{"compound": "Ti2Cu3Ga", "space_group": "R-3m", "system": "with the lattice vectors of Sc2Cu3Ga", "method": "hybrid DFT (HSE06)", "computed band gap [eV]": 0.0}
{"compound": "RuCuAl2", "space_group": "R3m", "method": "hybrid DFT (HSE06)", "remark": "without LO-TO splitting", "highest zone-center phonon frequency [cm⁻¹]": 356}